The S_O defect in ordered Hf0.5Zr0.5O2 (space group No. 7) (O position, neighbour shell 2 Hf + 2 Zr averaging 2.19 Å, spin moment 0 μB at q = +4, 1 μB at q = +3, metastable at q = +3) was studied in DD-r2SCAN (remark: it has rearranged away from the named sites; one charge is never the lowest (negative U); the carrier changes its orbital on the way; one vibration describes it poorly; an unsure charge correction; other motions may carry the capture; such barriers missed their lab check, and real ones can be far lower), where its Marcus capture barrier (electron capture at charge +4) equals 0.04 eV.
Within HSE06 ΔSCF on r2SCAN geometries, a Ga atom (neighbours O at 1.84, 1.88, 1.93, 1.94 and 2.17 Å; nearest metal Zn at 2.90 Å; 2.62 Å from the defect) at interstitial H (charge +1; as a hydroxyl; nearest metals Zn at 2.5 Å, Ga at 2.5 Å, Ga at 2.6 Å, Zn at 2.6 Å and Ga at 2.7 Å) in a-InGaZnO (In:Ga:Zn = 1:4:1) (remark: not checked against measurements; a learned potential made the glass; without the cell's charged background, about 0.2 eV higher per unit of positive charge) is found to have a core-level Ga 2p binding-energy shift (relative to its element's mean in the defect-free film) of 0.23 eV.
the reactant-side complex on the gas-phase abstraction pathway from Hf(CH3O)4 + O to Hf(CH3O)3(HCHO) + OH (triplet electronic state) was studied in ωB97M-V//ωB97X-D3(BJ) (remark: not checked against measurements), where its enthalpy at 298 K relative to the separated reactants equals -38.6 kJ/mol.
The band of the umbrella of CH3 bonded to Si (3 modes per cell) at the reacting site before the step O-SiMe3* + SiH2Cl2 → O-SiH2Cl* + SiMe3Cl (earlier: SiMe3(NMe2) binds at O-H and loses NMe2 as HNMe2) on SiO2(101) (α-cristobalite, 4.9 single silanols/nm²) (in-plane cell area of 1.6 nm²) was studied in rev-vdW-DF2 (remark: not checked against measurements), where its infrared intensity (per cell, field normal to the surface) equals 17 km/mol.